| Compound | Symmetry | Case | Functional | Result | expt. |
|---|---|---|---|---|---|
| CGeSi₂ | I-42d | -2.25% biaxial strain in the (001) plane | PBEsol on HSE06 bands + SOC | orientation-averaged electron mobility at 300 K 3125 cm²/(V s); directionally averaged electron mobility in the plane of the applied strain at T = 300 K 3095 cm²/(V s); μe at 300 K (⊥ strained plane) 3186 cm²/(V s); p-type carrier mobility at 300 K (orientational average) 105.7 cm²/(V s); average μh in the strain plane at 300 K 105.0 cm²/(V s); μh,⊥ (⊥ to strained plane, T = 300 K) 106.9 cm²/(V s) | - |
| h-MgO | - | - | PBEsol on HSE06 bands + SOC | orientation-averaged electron mobility at 300 K 259.1 cm²/(V s); ab-plane electron mobility μe at T = 300 K 272.9 cm²/(V s); electron mobility (∥ c, 300 K) 231.4 cm²/(V s) | MgO (Fm-3m): electron mobility 10 cm²/(V s); MgO (rocksalt, Fm-3m): electron mobility 10 cm²/(V s) (300 K, Hall mobility) |